DFT results

Task: estimate the RPBE ΔSCF on r2SCAN+rVV10 geometries result for a C atom (bonded to 3 H and C; one of 2 alike) of gaseous tris(dimethylamido)(isopropyl)tin (Sn(iPr)(NMe2)3) (isolated molecule).
Answer: core-level C 1s binding energy (from the vacuum level, calibrated to one measured line) 290.38 eV and core-level C 1s binding-energy shift (relative to C bonded to 4 H in gaseous CH4) -0.46 eV

Task: estimate the r2SCAN+rVV10//rev-vdW-DF2 result for PhEt adsorbed on Mo(111) (PhEt: ethylbenzene) (remark: the same calculation in rev-vdW-DF2 missed its lab check on binding energies).
Answer: harmonic free energy of adsorption at 10 Pa (200 °C) -1.11 eV, harmonic free energy of adsorption at 10 Pa (300 °C) -0.81 eV and harmonic free energy of adsorption at 10 Pa (400 °C) -0.52 eV

Task: estimate the RPBE//r2SCAN+rVV10 result for the etch step (*Si)2(*SiF)Si• + HBr(g) → (*Si)2(*SiF)SiBr + H(g) (the dangling bond taking Br from HBr) on Si(100)-(2×1), with one F on each dimer atom (1.18 nm² cell) (remark: r2SCAN+rVV10 missed its lab check on barriers; semilocal DFT tends to lower or remove radicals' barriers).
Answer: activation barrier (from the adsorbed state) 0.61 eV, transition-state energy (relative to the separated reactants) 0.73 eV, reverse barrier (from the adsorbed products) 0.07 eV and overall barrier (largest rise from any state to a later one, desorption included) 0.73 eV

Q: What does LAK give for Ag₄SrSb₂ [R-3m, no. 166] (r2SCAN structure)?
A: The mean Fermi velocity is 6.03 ×10⁵ m/s.